First-principles data

Q: What does r2SCAN+rVV10 give for 2 ML of pseudomorphic Pd on Mo(110) (remark: the added element's arrangement is assumed)?
A: The d-band centroid of outermost-layer Pd measured from the Fermi level is -1.67 eV.